When the YCuSi(11-20) surface (P63/mmc, #194) (4.1 Å film) is calculated with HSE06 hybrid DFT, the electron affinity is 3.41 eV.